Computed values

With r2SCAN, for the best-conducting or the mean polarisation, we obtain for HfIr2Si (space group Cmcm) (remark: above a zero of ε1 at 1.44 eV that is too damped to count) a first plasmon energy E_p (best-conducting or mean polarisation) of 22.95 eV.
Calculations on Hf4N3 (space group R3m) with r2SCAN, for the best-conducting or the mean polarisation (remark: above a zero of ε1 at 0.26 eV that is too damped to count) yield a first plasmon energy E_p (best-conducting or mean polarisation) of 18.64 eV.